crystal & system & theory & remark & result \\
\hline
aqueous SiF$_{3}$-N(CH$_{3}$)$_{2}$ + OH⁻ reaction (Si–N cleavage, SiCN cluster model) & 3 additional explicit water molecules, 1 M etchant, associative mechanism & PBE0-D3(BJ)/SMD//B3LYP-D4 & this method missed its lab check & free energy of the pre-reaction complex with respect to the isolated reactants at 25 °C 36.0 kJ/mol; free energy of TS1 (Si–O formation with H transfer) relative to the isolated reactants at 25 °C 48.5 kJ/mol; Gibbs free energy of the first intermediate (adduct) relative to the separated reactants at 25 °C -43.8 kJ/mol; ΔG‡(TS2, H transfer) measured from the separated reactants at 25 °C -36.4 kJ/mol; Gibbs free energy of the second intermediate (adduct) relative to the separated reactants at 25 °C -52.6 kJ/mol; Gibbs free energy of TS3 (2 H transfers) relative to the separated reactants at 25 °C -48.5 kJ/mol \\
aqueous cleavage of the Ti-N bond of Ti(OOH)(OH)2-NHTi(OH)3 (a cluster model of titanium nitride in peroxide) by HCl & reactants plus 3 explicit H2O, preformed etchant complex conc. 1 M, incoming group attaches to the metal first & LC-ωPBE-D3(BJ)/SMD//B3LYP-D4 & this method missed its lab check; includes the metal's uptake of water; the metal may hold too few waters; forms with a further bridge, which can be much lower, were left out & free energy of the pre-reaction complex with respect to the isolated reactants at 25 °C -57.9 kJ/mol; G$_{rel}$ of the 1st TS (forming Ti–Cl bond, 25 °C, zero at separated reactants) -24.4 kJ/mol; Gibbs free energy of the intermediate (bond intact, new non-water ligand on the metal) relative to the separated reactants at 25 °C -30.7 kJ/mol; free energy of the product complex with respect to the isolated reactants at 25 °C -111.5 kJ/mol \\
oxidative attack of ClO⁻ on the Si–Si bond of the SiF$_{3}$–SiH$_{3}$ cluster model of Si in water & microsolvated by 3 additional H2O, c(etchant) = 1 mol/L, oxidation in multiple steps & LC-ωPBE-D3(BJ)/SMD//B3LYP-D4 & this method missed its lab check & free energy of the pre-reaction complex with respect to the isolated reactants at 25 °C 42.1 kJ/mol; free energy of the adduct intermediate relative to the isolated reactants at 25 °C -24.4 kJ/mol; Gibbs energy of the second transition state relative to the separated reactants (2 Si-O bonds form, Si-Si breaks, O-Cl breaks and 2 H transfers, 25 °C) 40.1 kJ/mol; free energy of the product complex with respect to the isolated reactants at 25 °C -494.2 kJ/mol \\
the aqueous cleavage of the Si-O bond of Si(C(CH3)3)(CH3)2-OSiH3 (a cluster model of a silylated oxide or low-k film) by HF & 3 further explicit waters, etchant at 1 mol/L, direct path with no adduct & PBE0-D3(BJ)/SMD//B3LYP-D4 & this method missed its lab check & free energy of the pre-reaction complex with respect to the isolated reactants at 25 °C 23.0 kJ/mol; G(TS) − G(separated reactants) for Si–F bond making, Si–O bond breaking and 4 H transfers at 25 °C 123.9 kJ/mol; free energy of the product complex with respect to the isolated reactants at 25 °C 13.8 kJ/mol \\
aqueous cleavage of the Si-H bond of SiH2(NH2)-H (a cluster model of hydrogen-rich nitride or polysilazane) by F⁻ & 3 additional explicit water molecules, 1 M etchant, associative mechanism & ωB97M-V/C-PCM//B3LYP-D4 & this method missed its lab check & free energy of the pre-reaction complex with respect to the isolated reactants at 25 °C 30.0 kJ/mol; G$_{rel}$ of the 1st TS (forming Si–F bond, 25 °C, zero at separated reactants) 45.7 kJ/mol; Gibbs free energy of the first intermediate (adduct) relative to the separated reactants at 25 °C 35.3 kJ/mol; ΔG‡(TS2, H transfer) measured from the separated reactants at 25 °C 45.2 kJ/mol; Gibbs free energy of the second intermediate (adduct) relative to the separated reactants at 25 °C 33.5 kJ/mol; free-energy change at 25 °C on going from the isolated reactants to the third transition state (formation of the Si-O bond) 61.6 kJ/mol \\
aqueous cleavage of the Si-Si bond of SiHF-Si on an edge of a ten-atom silicon cage capped with H, as on a (100) face (a cluster model of silicon), by F⁻ with NH$_{4}$⁺ & associative mechanism, 3 additional explicit waters, preformed etchant complex at 1 mol/L & PBE0-D3(BJ)/SMD//B3LYP-D4 & this method missed its lab check & free energy of the pre-reaction complex with respect to the isolated reactants at 25 °C 19.0 kJ/mol; Gibbs free energy of the first intermediate (adduct) relative to the separated reactants at 25 °C 12.7 kJ/mol; G(INT2) − G(separated reactants) at 25 °C (bond broken, new group on the center) 58.5 kJ/mol; ΔG(INT3) vs. separated reactants (bond broken, new group on the center, 25 °C) 62.2 kJ/mol; free energy of the H-transfer transition state TS4 relative to the isolated reactants at 25 °C 63.6 kJ/mol; free energy of the product complex with respect to the isolated reactants at 25 °C -53.5 kJ/mol \\
the aqueous cleavage of the Si-N bond of SiF3-NHBH2 (a cluster model of SiBN) by HF2⁻ & 3 further explicit waters, etchant at 1 mol/L, associative path & ωB97M-V/SMD//B3LYP-D4 & this method missed its lab check & free energy of the pre-reaction complex with respect to the isolated reactants at 25 °C 22.2 kJ/mol; Gibbs free energy of the first intermediate (adduct) relative to the separated reactants at 25 °C -21.0 kJ/mol; Gibbs free energy of the second intermediate (adduct) relative to the separated reactants at 25 °C 28.6 kJ/mol; free energy of the product complex with respect to the isolated reactants at 25 °C -99.0 kJ/mol \\
the aqueous oxidation of the Si-Si bond of SiH(SiH3)(OH)-SiH3 (a cluster model of silicon) by H2O2 with F⁻ & 3 further explicit waters, etchant at 1 mol/L, its parts already together, multistep oxidation & ωB97M-V/SMD//B3LYP-D4 & this method missed its lab check & free energy of the pre-reaction complex with respect to the isolated reactants at 25 °C 7.0 kJ/mol; free energy of TS1 (Si–O formation with H transfer) relative to the isolated reactants at 25 °C 57.4 kJ/mol; free energy of the adduct intermediate relative to the isolated reactants at 25 °C 39.7 kJ/mol; TS2 free energy relative to the sum of the isolated reactants (Si-O forms as Si-Si and O-O break with H transfer, T = 25 °C) 71.6 kJ/mol; free energy of the product complex with respect to the isolated reactants at 25 °C -513.2 kJ/mol \\
aqueous cleavage of the Zn-O bond of Zn(OH)(H2O)2-OSn(OH)3 (a cluster model of an oxide of In, Ga, Zn or Sn, such as IGZO or ITO) by HF with H3O⁺ & reactants plus 3 explicit H2O, preformed etchant complex conc. 1 M, incoming group attaches to the metal first & PBE0-D3(BJ)/SMD//B3LYP-D4 & this method missed its lab check; includes the metal's uptake of water; the metal may hold too few waters; forms with a further bridge, which can be much lower, were left out & free energy of the pre-reaction complex with respect to the isolated reactants at 25 °C -135.5 kJ/mol; G$_{rel}$ of the 1st TS (forming Zn–F bond, 25 °C, zero at separated reactants) -127.7 kJ/mol; ΔG(INT1) at 25 °C relative to separated reactants (scissile bond intact, incoming non-water ligand coordinated to the metal) -140.1 kJ/mol \\
the aqueous cleavage of the Ge-Ge bond of GeH2(GeH3)-GeH3 (a cluster model of germanium) by OH⁻ & 1 further explicit water, etchant at 1 mol/L, direct path with no adduct & PBE0-D3(BJ)/SMD//B3LYP-D4 & this method missed its lab check; with so few waters the separated reactants lie too high, so the etchant seems too reactive & free energy of the pre-reaction complex with respect to the isolated reactants at 25 °C 27.6 kJ/mol; Gibbs energy with respect to the infinitely separated reactants of the intermediate with the bond cleaved and a new group attached to the centre at 25 °C 54.9 kJ/mol; ΔG‡(TS2, H transfer) measured from the separated reactants at 25 °C 87.5 kJ/mol; free energy of the product complex with respect to the isolated reactants at 25 °C 46.7 kJ/mol \\
Sn-N scission by HCl at an oxidized Sn nitride surface (aqueous, cluster model SnF$_{3}$-NHSn(OH)$_{3}$) & reactants plus 3 explicit H2O, preformed etchant complex conc. 1 M, incoming group attaches to the metal first & ωB97M-V/C-PCM//B3LYP-D4 & this method missed its lab check; includes the metal's uptake of water; the metal may hold too few waters; forms with a further bridge, which can be much lower, were left out & free energy of the pre-reaction complex with respect to the isolated reactants at 25 °C -166.9 kJ/mol; G$_{rel}$ of the 1st TS (forming Sn–Cl bond, 25 °C, zero at separated reactants) -132.3 kJ/mol; Gibbs free energy of the intermediate (bond intact, new non-water ligand on the metal) relative to the separated reactants at 25 °C -229.0 kJ/mol; free energy of the product complex with respect to the isolated reactants at 25 °C -227.9 kJ/mol \\
splitting of the Si–Si linkage of Si(OH)$_{3}$-Si(OH)$_{3}$ (a cluster representing silicon) by HF dissolved in water & 3 additional explicit water molecules, 1 M etchant, associative mechanism & ωB97M-V/C-PCM//B3LYP-D4 & this method missed its lab check & free energy of the pre-reaction complex with respect to the isolated reactants at 25 °C 27.7 kJ/mol; G$_{rel}$ of the 1st TS (forming Si–F bond, 25 °C, zero at separated reactants) 60.9 kJ/mol; Gibbs free energy of the first intermediate (adduct) relative to the separated reactants at 25 °C 48.7 kJ/mol; G(TS2) − G(separated reactants) for the Si–Si bond-breaking step at 25 °C 83.9 kJ/mol; G(INT2) − G(separated reactants) at 25 °C (bond broken, new group on the center) 43.4 kJ/mol; Gibbs free energy of TS3 (2 H transfers) relative to the separated reactants at 25 °C 57.4 kJ/mol \\